Simulation summary

According to a fit to the RPA's screening (on r²SCAN's bands), rhombohedral thulium carbodiimide has a range-separation parameter of 1.26 Å⁻¹.

According to HSE06, KPb4V3O12 (P-3) has a calculated energy gap of 3.90 eV.

At the r2SCAN level, LaWO4Cl (P2_1/c) shows an E_f of -2.69 eV/atom.

At the r2SCAN level, Be9Sc2N8 (P6_3/mmc) shows a shear modulus of 179 GPa and an elastic modulus of 420 GPa.

At the r2SCAN level, Zr2TcAl3 (P6_3/mmc) shows a magnetic moment of 0.00 μB/atom.

According to HSE06, Mg7Sn9F48 (R-3) has a calculated Eg (with SOC) of 4.03 eV.

According to r2SCAN, Ag15Cd4O20 (P4/m) has a magnetic moment of 0.00 μB/atom.

At the r2SCAN level, TiFeOs2Al2 (Cmmm) shows a magnetic moment of 0.00 μB/atom.

According to r²SCAN+rVV10, YBi14MoAs8S12 (Cm) has an E_f of -0.31 eV/atom.

According to r2SCAN, an interstitial N atom (N_i) in La3Ru2Sn3 (C2/m) has a binding energy (BE) of one additional N atom of 0.75 eV, a V(host + one N atom) − V(host) of 5.4 Å3 and a total magnetic moment of the cell with one extra N atom relative to the pristine cell of 0.00 μB.

At the r2SCAN level, Ag25Bi3O18 (P-3) shows a shear modulus of 13 GPa and an elastic modulus of 37 GPa.

According to r2SCAN, the LiSb3O8(1 1 1) surface (P2_1/c) has a γ_surf of 1.37 J/m².

At the r2SCAN level, Sr6NbO8 (Fm-3m) shows a D_calc of 4.81 g/cm^3, an energy relative to competing phases of 65 meV atom⁻¹ and a cohesive energy per atom of 5.62 eV/atom.

According to r2SCAN, the Ti2Ge3Si(1 1 3) surface (Pmma) has a γ_surf of 1.27 J/m².

At the r²SCAN+rVV10, against HSE06's band edges level, As incorporated on the Se sublattice (As_Se) in CdBe3Se4 (I-42m) shows an acceptor ionisation energy (EA − EV) of 1.19 eV, a deepest defect level measured from the nearest band edge of 1.19 eV, an acceptor PL peak energy of 1.96 eV and a classical carrier capture barrier ΔEb of 2.54 eV.

According to r²SCAN+rVV10, Rb7Ga(BF4)Br7 (R3m) has an atomic volume of 31.9 A^3/atom.